{"formula": "PbSi2C3", "sg": "P3m1", "case": "boron at the carbon position (BC) (site 4 of 6), with 5.56% boron", "xc": "WC", "calculated widest gap near the Fermi level [eV]": 0.832, "calculated gap between filled and empty levels [eV]": 0.000}